Calculated properties

## Ge2SiN4 in Cc, monoclinic, under 8 GPa
GGA-PBEsol results
length of lattice vector a: 6.652 angstrom
unit-cell parameter b: 9.346 angstrom
lattice parameter c: 5.722 angstrom
volumetric mass density: 5.256 g/cm³
average nearest-neighbor distance ⟨dNN⟩: 1.766 angstrom
shortest Ge–neighbor distance in the first coordination shell: 1.806 angstrom